First-principles data

## a-SiCN:H (21 at.% H, Si$_{46}$N$_{32}$C$_{26}$H$_{28}$), one Xe atom, at one cell's bottleneck, in a ring of 10 Si, 6 C and 4 N atoms, centred 1.83 Å from the nearest atom of the undisturbed glass, closest contact Xe to H 2.49 Å, at the transition state
r2SCAN+rVV10 results
remark: the glass is a bond-switching model
Bader charge of Xe: 0.03 e
largest displacement of an atom of the glass: 1.61 Å
strain energy of the glass: 1.05 eV